crystal	symmetry	method	remark	result
CdHgS2	P3m1, No. 156	PET-OMat-S+D3(BJ) (machine-learned potential)	-	Voigt–Reuss–Hill shear modulus 15.29 GPa; E_Hill 42.10 GPa; elastic constant C11 78.38 GPa; elastic constant C12 50.43 GPa; elastic constant C13 41.76 GPa; elastic constant C33 88.48 GPa
BaSrTiSnO6	P4_2/mmc, No. 131	GGA-PBE	doubtful	m_h* (harmonic average over directions) 1.109 m_e